[r2SCAN] Al2Zn2YCa (P-3m1, no. 164): EFG V_zz (Ca) = -1.66 ×10²¹ V/m², (V_xx − V_yy)/V_zz at the Ca site = 0.00, magnitude of the Ca quadrupole coupling constant = 1.63 MHz, frequency of the uppermost Ca NQR line = 0.350 MHz, EFG V_zz (Y) = 1.00 ×10²¹ V/m², (V_xx − V_yy)/V_zz at the Y site = 0.00
[r2SCAN] Co2MoNb3 (Fmm2, no. 42): ⟨q_Bader⟩(Nb) = 0.74 e, ⟨q_Bader⟩(Mo) = -0.08 e, ⟨q_Bader⟩(Co) = -1.08 e
[r2SCAN] Al3FeY3Ge2 (P-62m, no. 189): volume = 20 Å^3/atom
[r2SCAN+rVV10] RbNaAgAs (P21/m): magnitude of the As quadrupole coupling constant = 46.1 MHz, frequency of the uppermost As NQR line = 25.6 MHz